Calculated properties

With B3LYP-D4/C-PCM with no outer waters, we obtain for [Co(C2H3N3)2(H2O)4]3+ (solvent: water) (octahedral, singlet, ligand bound by 2 ring N, protonated at ring N ×2; ligand, in any protonation state: 1,2,4-triazole) a cobalt–ring nitrogen bond length of 1.901 Å, a shortest Co–O(water) distance of 1.918 Å and a longest Co–O(aqua) distance of 1.949 Å.